DFT results

Q: What does PET-OMAD-S+D3(BJ) (machine-learned potential) give for InGa4PAs4 (R3m)?
A: The atomic volume is 23 Å³ per atom.

Task: estimate the evGW0@r2SCAN result for tetragonal ordered Ca₀.₂₅Sr₀.₇₅S (P4/mmm).
Answer: calculated minimum direct band gap 4.363 eV

Q: What does PET-OMAD-S (machine-learned potential) give for tetragonal LaCu₂GaGe (I4mm)?
A: The elastic constant C44 is 26.24 GPa, the Poisson's ratio (Voigt–Reuss–Hill average) is 0.335, the longitudinal sound velocity vl (polycrystalline) is 4.196 km s⁻¹, the transverse sound velocity vt of the polycrystalline aggregate is 2.092 km s⁻¹ and the elastic-constant Debye temperature TD is 268.0 K.

Q: What does vdW-DF3-opt2 give for KF2 (I4/mmm)?
A: The atomic volume is 16 Å³ per atom.

Q: What does MS0 give for cubic ordered Mg₀.₇₅Hg₀.₂₅S (P-43m)?
A: The effective mass of electrons is 0.24 m0.

Task: estimate the PET-OMat-S (machine-learned potential) result for hexagonal Nb₄GePN₂ (P-6m2).
Answer: elastic constant C44 129.2 GPa, Poisson's ratio (Voigt–Reuss–Hill average) 0.320, longitudinal sound velocity vl (polycrystalline) 6.385 km s⁻¹, transverse sound velocity vt of the polycrystalline aggregate 3.287 km s⁻¹ and elastic-constant Debye temperature TD 454.5 K

Task: estimate the HSE06 hybrid DFT result for tetragonal Na₂BaSiTe₄ (I-42m).
Answer: calculated bandgap energy 1.8 eV

Task: estimate the PBE0 result for zinc-blende AlSb.
Answer: calculated bandgap energy 2.4 eV
Experiment gives it a band gap of 1.6 eV (zincblende, 0 K).